1. AlB2P3 (P3m1), P = 7.5 GPa: DFT (PBEsol) density of states within about 0.4 eV of the Fermi level 0.164 states/eV per atom
2. rhombohedral arsenic tritelluride, +0.8% equibiaxial strain in (0001): r2SCAN+D3(BJ) strain normal to the (0001) plane -0.996 %
3. CrBr2Cl (P1): hybrid DFT (HSE06) theoretical band gap 3.19 eV
4. Hf5TiS6 (P-62m), +2% (0001) biaxial strain, out-of-plane dimension fixed: DFT (PBEsol) theoretical band gap 0.00 eV
5. strontium peroxide (Cmcm), under uniaxial strain of -3% in the [100] direction: WC theoretical smallest direct gap 2.985 eV
6. CsZnI3 (Cmc2_1), P = 6 GPa: DFT (r2SCAN) lowest optical phonon at the zone centre (negative if imaginary) 18.90 cm⁻¹, mean electronic relative permittivity 4.431, long-wavelength refractive index (mean over directions) 2.105
7. Mg3ZnSTe3 (R3m), fixed Cd3ZnSTe3 cell: hybrid DFT (HSE06) theoretical smallest direct gap 2.144 eV
8. ZrSnO4 (Cmmm), P = 2 GPa: hybrid DFT (HSE06) lowest optical phonon at the zone centre (negative if imaginary) 126.0 cm⁻¹
9. ThCr2Si2-type SmIr2Si2: DFT (r2SCAN) density of states within about 0.2 eV of the Fermi level 1.072 states/eV per atom, spin polarisation near the Fermi level 71.40 %, largest spin moment on one atom 5.535 μB
10. V3Al (P4/mmm): DFT (r2SCAN) resistivity from phonons at 300 K (in the basal plane) 27.99 μΩ cm, resistivity from phonons at 300 K (along c) 78.77 μΩ cm, electron-phonon coupling constant λ 0.459, electrons' mean free path at 300 K 3.675 nm
11. Ta3Rh5 (Cmmm): r2SCAN+rVV10 volume 15.1 Å³/atom
12. In2Al3As3P2 (R3m), -0.5% equibiaxial strain in (0001): DFT (PBEsol) volume 23.7 Å³/atom